First-principles data

Compound & Symmetry & Case & Functional & Remark & Result \\
\hline
pseudomorphic Al0.25Ga0.75N on GaN(0001) & - & Ga atom (bonded to 3 N at 1.88 to 1.89 Å and 1 F at 2.19 Å; bonded to the added F; 0.9 Å into the GaN from the interface at the Ga face (0001) of GaN) at an N vacancy with added F (charge +2; 1.6 Å into the GaN from the interface at the Ga face (0001) of GaN) in a stack & HSE06 & one small model of the interface; the alloy is an ordered stand-in & intrinsic-atomic-orbital (IAO) charge of Ga (ground state) 0.93 e \\
the aqueous equilibrium [Ge(C3H2O4)(OH)3(H2O)]⁻ + C3H4O4 ⇌ [Ge(C3H2O4)2(OH)(H2O)]⁻ + 2 H2O & - & ligand, in any protonation state: malonate & r2SCAN-D4/SMD//B3LYP-D4 with 12 explicit outer waters & not checked against measurements, and ωB97M-V/SMD's mean absolute error on binding constants is 2.5 log units & log10 of the equilibrium constant at 25 °C 4.8 \\
[AsO$_3$(H$_3$SiO$_4$)]²⁻ anion in water & - & tetrahedral, singlet, ligand bound by 1 O, protonated at O ×3; ligand, in any protonation state: silicate & ωB97M-V/SMD//B3LYP-D4 with 12 explicit outer waters & - & total intrinsic atomic orbital charge on the outer waters -0.51 e \\
alpha-Al2O3 & R-3c & interstitial Mo, charge +1, spin 1/2, about Ci symmetry, nucleus: O with 4 Al at 1.87 to 2.17 Å and 1 Mo at 2.12 Å, 2.12 Å from the atom with the most spin, mean of 2 alike & r2SCAN on HSE06 geometries & - & quadrupole coupling eQVzz/h of ¹⁷O -1.13 MHz; net spin on the atom (in its Voronoi cell) 0.045 electrons \\
carbon & Fd$\bar{3}$m & complex formed by a substitutional S impurity and a substitutional B impurity, charge +1, atom: B with 3 C at 1.56 Å and 1 S at 1.72 Å, part of the defect & HSE06 ΔSCF on r2SCAN geometries & such values missed their lab check, which had only other elements; one k-point can split like atoms by about 0.3 eV & core-level B 1s binding-energy shift (relative to B on C's site at charge -1) 3.15 eV \\
Ru(0001) with one hcp-bound O atom per four top-layer Ru atoms (2×2 periodicity) & - & reacted ZnEt2 (split into C2H5Zn (on Ru) and C2H5 (on Ru)), coverage 0.57 per nm² & r2SCAN on r2SCAN+rVV10 geometries & other products may be lower & work function with the adsorbate 4.78 eV \\
Mo$_3$Al & Pm$\bar{3}$n & Pd solute, rich limits set by the pure elements or spontaneous vacancies, ignoring other compounds & optB86b-vdW on r2SCAN geometries & the same calculation in r2SCAN missed its lab check; this route is in doubt & equilibrium activation energy of diffusion by Mo vacancies, from its most stable site (Mo-rich) 6.03 eV; equilibrium activation energy of diffusion by Mo vacancies, from its most stable site (Al-rich) 5.21 eV \\
a-InGaZnO (In:Ga:Zn = 1:3:6) & - & O atom (of a hydroxyl; neighbours Zn at 1.96 Å (which has 4 O), In at 2.03 Å (4 O); H at 0.993 Å; 0.99 Å from the defect) at interstitial H (charge +1; as a hydroxyl; nearest metals Zn at 2.5 Å, Ga at 2.7 Å, In at 2.8 Å, Zn at 3.0 Å and Zn at 3.1 Å) & r2SCAN with a full core hole & such values missed their lab check; a learned potential made the glass & shift of the onset of the O K-edge absorption (relative to the same atom without the defect) 1.64 eV; shift of the centroid of the O K-edge absorption (relative to the same atom without the defect) 1.29 eV \\
α-cristobalite SiO2(101) with 4.9 single silanols per nm² & - & band of the O-H stretch of hydrogen-bonded OH bonded to Si (the lower in wavenumber of 2 such; one mode per cell) at the reacting site after the step O-HfCl3* + glycol → O-HfCl2(OCH2CH2OH)* + HCl (earlier: HfCl4 binds at O-H and loses Cl as HCl), 1.6 nm² cell & rev-vdW-DF2 & the product may have lower forms & mean length of the stretching bonds 1.001 Å \\
interstitial H near the interfaces of the Si(001)/SiO$_2$/Hf$_{0.5}$Zr$_{0.5}$O$_2$ stack & - & 0.6 Å into the amorphous SiO2 from interface 2, the first interface of SiO2 with Hf0.5Zr0.5O2, bonded to 1 O at charge +1, bonded to 1 Hf at charge -1 & HSE06 & one site in one model; one charge is only metastable; the H stays a proton, with its electrons on the stack's own atoms; this method missed its lab check; includes rebonding & mass-weighted displacement ΔQ between the charge states (+1/0) 11.8 amu^½ Å \\
short-circuited W(110)/ZrO$_2$(001)/W(110) capacitor with a polar Pca2_1 film & - & 8 cation planes thick, bcc W strained to fit the film, abrupt single-domain model, polarization counted from cubic fluorite, with 1 O removed for each outermost cation at its top interface, polarized toward the top interface & r2SCAN+rVV10 & the same calculation in HSE06 missed its lab check & electron barrier (interface that the polarization points away from) 1.38 eV; electron barrier (interface that the polarization points toward) 0.49 eV; hole barrier (interface that the polarization points away from) 3.04 eV; hole barrier (interface that the polarization points toward) 3.94 eV \\
SiH$_3$ on Si-terminated tetragonal MoSi$_2$(112) in the presence of preadsorbed chlorine (8.1 × 10¹⁴ atoms/cm²) & - & 1.24 nm² cell & rev-vdW-DF2 & the surface itself rearranges; the layer rearranges into a higher form than its reference, and a lower one may exist; the layer has a lower arrangement that the search missed; may include a further rebuilding of the surface & net Bader charge on the adsorbate -0.20 e; work function change on adsorption 0.04 eV; highest harmonic wavenumber of the adsorbate 2222 cm-1 \\